Computed values

At the r2SCAN level, the Sr4CaO5 (31-2) surface [C2/m, No. 12] shows an ionization potential of 3.79 eV.